Formula, Space group, Method, Remark, Mean electron effective mass [electron masses]
LiAg2Ga3O6, C2/m, MVS, -, 0.43
RbScZnBr4Cl2, C2, r2SCAN, doubtful, 1.66
Mg2Zn3S4Se, R3m, AK13, -, 0.37
HfSnPtS6, P312, r2SCAN, doubtful, 1.03
pseudocubic Si3P4, P-43m, vdW-DF, -, 0.36
SrV2PdSe8, P-3, r2SCAN, -, 0.58
InGaAl2Sb4, Cm, PBEsol, -, 0.04
CdZn3S2Te2, R3m, r2SCAN, doubtful: the gap is so narrow that the bands may be inverted, 0.12
RbNaZn2P2, P-3m1, r2SCAN, doubtful, 0.18
In5AlP6, P3m1, HISS, -, 0.13
LaSi2NbO8, I-4, r2SCAN+rVV10, doubtful, 4.49
Pb4S2SeTe, Cm, PBEsol, -, 0.49
LuAgOS, Cmme, r2SCAN+D3(BJ), -, 0.88
SnHg3ZnS5, R3m, HSE06, -, 0.14
Li2YO6I, R-3, r2SCAN, -, 0.99
AgScMnCl6, P312, PBEsol, -, 1.44